Within HSE06+D3(BJ), Se incorporated on the Te sublattice (6-fold site) in Bi2Te3-type In2Te3 (1 in 21) is found to have a substitution energy of -0.24 eV.
Within DD-RSH-CAM, a neutral B vacancy defect (site 2 of 2) in monoclinic Ca4LuB3O10 (No. 8) (36-atom cell) is found to have a theoretical gap between filled and empty levels of 4.664 eV, a net spin moment of the cell of 1 μB and a largest spin moment on one atom of 0.790 μB.
the rhombohedral Au2SbTe (11-20) surface (No. 166) (4.0 Å film) was studied in mTASK, where its work function equals 4.38 eV.
Within PBEsol, the (001) surface of CrRu2 (C2/m) (12.0 Å film) is found to have a magnetic moment of 0.23 μB per atom.
orthorhombic ordered HgSn2Te0.5S0.5Se2 (No. 65) was studied in HSE06, where its theoretical band gap equals 0.00 eV.
Zr substituting for W in WRh3 (P63/mmc) (1 in 6) was studied in HSE06 (remark: doubtful: the average over energy may be far from the value at the Fermi level itself, and can even change the other way), where its density of states within about 0.4 eV of the Fermi level equals 0.517 states/eV per atom.
Within RS-DDH, a neutral Ge vacancy defect in tetragonal AgBGeO4 (No. 82) (28-atom cell) is found to have a theoretical widest gap near the Fermi level of 2.751 eV, a theoretical gap between filled and empty levels of 0.000 eV, a net spin moment of the cell of 2 μB and a largest spin moment on one atom of 0.389 μB.
Within PBEsol, the (010) surface of CaBi2O4 (Fdd2) (14.9 Å film) is found to have an electron affinity of 2.74 eV.
Within r2SCAN, a neutral Zr vacancy defect (site 4 of 4) in monoclinic HfZr4TiN6 (No. 6) (24-atom cell, from the pure elements) is found to have a formation energy of 2.79 eV.
Within r²SCAN+rVV10, tetragonal CsI2F (No. 123) is found to have an electron effective mass of 0.34 electron masses.
Within HSE06, the (10-10) surface of Ca2Cu4SiGe (P-3m1) (3.5 Å film) (remark: doubtful) is found to have a work function of 3.22 eV.
Within PET-OMat-S (machine-learned potential), tetragonal CrRh2Co (No. 139) is found to have a lowest optical phonon at the zone centre (negative if imaginary) of 143.4 cm⁻¹.
Within r2SCAN, tetragonal CrN (No. 139) is found to have a density of states within about 0.4 eV of the Fermi level of 0.174 states/eV per atom and a largest spin moment on one atom of 2.319 μB. Experimentally, CrN (orthorhombic, Pnma) has an ordered moment of 2.4 μB (for Cr).
Within vdW-DF2, Co substituting for Fe in FePO4 (C2221) (1 in 4) (remark: not the ground state) is found to have a net spin moment of the cell of 19 μB and a largest spin moment on one atom of 3.939 μB.
Within HSE06, the monoclinic InGa3N3As (010) surface (No. 8) (3.5 Å film) is found to have a theoretical band gap of 2.94 eV.
Within HSE06+D3(BJ), Nb incorporated on the Ta sublattice (next to 4 S and 2 Se) in orthorhombic Ta3MoS6Se2 (No. 44) (1 in 6) (remark: doubtful: the cells may differ in a second way, such as a distortion that only some of them made, so their differences needn't come from the stated change) is found to have a density of states within about 0.4 eV of the Fermi level of 0.338 states/eV per atom.
Within PBEsol, the hexagonal Nb2BAs (11-20) surface (No. 194) (6.7 Å film) is found to have a work function of 4.22 eV.
Within r2SCAN, Bi incorporated on the Sn sublattice (site 2 of 3) in monoclinic ordered Sn0.1875Si0.8125 (No. 6) (1 in 6) is found to have a lattice constant a of 6.984 Å, a lattice constant b of 3.967 Å, a lattice constant c of 13.11 Å, a mean distance from the doped site to its 4 nearest neighbours of 2.695 Å and a change in volume per atom of 0.575 %.
A neutral H interstitial in monoclinic Ba4Bi2O (No. 11) (28-atom cell) was studied in HSE06, where its theoretical widest gap near the Fermi level equals 1.033 eV and its theoretical gap between filled and empty levels equals 0.000 eV.
Within HSE06, the trigonal SrCa2N2 (11-20) surface (No. 164) (7.9 Å film) is found to have a surface energy of 1.01 J/m².
monoclinic CsHF2 (No. 12) was studied in optPBE-vdW, where its electron effective mass equals 0.57 electron masses.
A neutral Se interstitial in LaAgSeTe (R-3m) (32-atom cell) was studied in PBE0-1/3+SOC, where its theoretical widest gap near the Fermi level equals 2.804 eV and its theoretical gap between filled and empty levels equals 2.804 eV.
the monoclinic ordered In0.6Al0.4P0.6Sb0.4 (010) surface (No. 8) (6.3 Å film) was studied in HSE06, where its mean distance to the nearest neighbour equals 2.486 Å, its distance between the film's outermost nuclei equals 5.226 Å and its shortest distance between two atoms equals 2.318 Å.
A two-dimensional structure of monoclinic ordered In0.25Ga0.75Te0.25Se0.75 (No. 8) (2 layers) was studied in HSE06+D3 (remark: doubtful), where its electron affinity equals 4.12 eV.
A neutral La interstitial in orthorhombic La2YNi (No. 62) (32-atom cell) was studied in HSE06, where its theoretical gap between filled and empty levels equals 0.000 eV.
A neutral Zn vacancy in RuNi6Zn (P4/mmm) (32-atom cell, from the pure elements) was studied in MS-B86bl (remark: doubtful: it includes the strain energy of another functional's geometry), where its formation energy equals 1.65 eV.
S substituting for N in La9In3N2 (P-3m1) (1 in 4) was studied in r2SCAN, where its density of states within about 0.4 eV of the Fermi level equals 0.825 states/eV per atom.
orthorhombic CaZr2TeO8 (No. 65) was studied in HISS+SOC, where its theoretical widest gap near the Fermi level equals 5.173 eV and its theoretical gap between filled and empty levels equals 5.173 eV.
The (10-10) surface of Zr3Ni4Si2 (P-62m) (10.9 Å film) was studied in PBEsol, where its work function equals 3.86 eV.
Within PBEsol, W substituting for Hf in Hf2ZrTiN4 (R-3m) (1 in 8) is found to have a substitution energy of 3.54 eV.
monoclinic BaSrCa2Pt (No. 10) was studied in HSE06, where its density of states within about 0.4 eV of the Fermi level equals 0.659 states/eV per atom.
Within HSE06, the rhombohedral Ti2Ir3Sn2 (11-20) surface (No. 160) (4.4 Å film) is found to have a work function of 4.14 eV.